scrutinyite (PbO2) by r2SCAN+rVV10 → ρ_calc 9.79 g cm⁻³, energy above the lowest-energy combination of other phases -57 meV/atom, cohesion energy 3.96 eV per atom [experimental value: density = 9.87 g/cm³ (scrutinyite); PbO2 (tetragonal, P42/mnm): cohesive energy = 3.3235 eV per atom (0 K)]
tetragonal CrAsO4 (I4_1md, tetragonal) by PBE → mean atomic volume 9.9 Å³ per atom
orthorhombic Tc2CaSrO6 (Pmc2_1, orthorhombic) by r2SCAN → calculated band gap E_g 1.37 eV
elpasolite Cs2NaScF6 (Fm-3m) by HSE06 → calculated minimum vertical gap between the valence and conduction bands 9.46 eV